DFT results

| Crystal | Symmetry | System | Theory | Remark | Result |
|---|---|---|---|---|---|
| B33 ZrNi (010) | - | Zr termination above Ni | DFT-r2SCAN | - | tensile surface stress averaged over directions 2.1 N/m |
| SrGaAlTe4 (210) | P4/nbm | Te termination above Te, Te, SrGaAl and Te, from the bulk band edges | DFT-HSE06 | - | ionization energy 5.81 eV |
| β-Si3N4 | - | neutral nitrogen vacancy (V_N), Wyckoff site 6h, x = 0.33, y = 0.3, z = 0.25, nitrogen-rich growth | DFT-r2SCAN | - | unrelaxed formation energy 6.37 eV; change of net moment 1 μB |
| scheelite-type BaWO4 | I41/a | Sm on Ba's site | r2SCAN with HSE06 band edges | further charges may be stable | zero phonon line (hole capture at charge 0) 4.86 eV; relaxation energy (hole capture at charge 0) 1.20 eV; mean phonon energy (hole capture at charge 0) 73 meV; lower bound on the Huang Rhys factor (hole capture at charge 0) 16.6; classical barrier to nonradiative capture (hole capture at charge 0) 2.78 eV; emission peak if radiative (hole capture at charge 0) 3.66 eV |